First-principles data

Formula & Symmetry & Case & Functional & Remark & Result \\
\hline
Mg$_{2}$WMoO$_{6}$ & R3, rhombohedral & - & r²SCAN & - & average DOS within approximately ±0.4 eV of the Fermi level 0.265 states/eV per atom; spin polarization around the Fermi energy -94.22 %; maximum atom-resolved spin moment 1.719 μ_B \\
La$_{3}$Rh$_{2}$NiSn$_{3}$ & P-62m, hexagonal & (10-10)-oriented surface, 6.5 Å film & r²SCAN & - & average nearest-neighbour interatomic distance 2.776 angstrom; film thickness (nucleus to nucleus) 5.118 angstrom; shortest nearest-neighbor distance 2.654 angstrom \\
Ba$_{4}$ZnCuH$_{12}$ & Cmmm, orthorhombic & - & r²SCAN & - & average nearest-neighbor distance around Zn (CN = 2) 1.650 angstrom \\
In$_{5}$AlP$_{2}$As$_{4}$ & P3m1, trigonal & neutral V$_{As}$ defect (site 4 of 4), 48-atom cell, from the pure elements & AM05 & doubtful: it includes the strain energy of another functional's geometry & ΔE$_{f}$ 2.5 eV \\
FeCo$_{3}$Ni$_{2}$ & C2/m, monoclinic & (100)-oriented surface, 10.4 Å film & HSE & doubtful: the run may have ended in a false, metastable or unconverged electronic or spin state & work function φ 4.0 eV \\
Mo$_{6}$NiRh & Pm-3, cubic & - & GGA-PBEsol & - & polycrystalline transverse sound velocity 3.164 km s⁻¹; Debye characteristic temperature from elastic data 432.9 K \\
palmierite-type strontium orthovanadate & - & Br$_{O}$ defect (2-fold site), 1 in 16 & AM05 & - & total spin magnetic moment of the cell 1 μ_B; maximum atom-resolved spin moment 0.832 μ_B \\
Cu$_{2}$ZrS$_{3}$ & C2/m, monoclinic & (110)-oriented surface, 10.9 Å film & DFT-LDA & - & CBM depth below vacuum 4.8 eV \\
HfRuFeGa & F-43m & - & GGA-PBEsol & without LO-TO splitting & top zone-centre optical mode 214 cm^-1 \\
CsRbTeSe & P3m1, trigonal & neutral Se$_{Te}$ defect, 36-atom cell, from the pure elements & PET-MAD-S 1.6 (machine-learned potential) & - & ΔE$_{f}$ -0.1 eV \\
Ca$_{2}$Ag$_{6}$Zn & P-3m1, trigonal & - & r²SCAN & - & a 5.915 angstrom; unit-cell edge length c 6.100 angstrom; ρ$_{calc}$ 7.122 g/cm³; average nearest-neighbour interatomic distance 2.757 angstrom; shortest nearest-neighbor distance 2.647 angstrom \\
TiP$_{2}$O$_{6}$F$_{2}$ & P-3m1, trigonal & - & mTASK & doubtful & orientationally averaged effective hole mass (harmonic average) 1.968 m0 \\
V$_{4}$In$_{2}$CN & P-3m1, trigonal & - & HSE & - & average DOS within approximately ±0.4 eV of the Fermi level 0.522 states/eV per atom \\
MoFe2Pt3 & P4/mmm & - & TM & - & average DOS within approximately ±0.4 eV of the Fermi level 0.713 states/eV per atom; spin polarization around the Fermi energy -21.91 %; maximum atom-resolved spin moment 3.030 μ_B \\
tetragonal triuranium silicide & - & Ge$_{Si}$ defect, 25% Ge & TM & - & average DOS within approximately ±0.4 eV of the Fermi level 2.173 states/eV per atom \\
Sr2TeBr2 & R-3m & neutral Te-on-Br antisite, 35-atom cell & ωB97X & - & computed E$_{gap}$ (HOMO-LUMO) 5.415 eV; total spin magnetic moment of the cell 1 μ_B; maximum atom-resolved spin moment 0.559 μ_B \\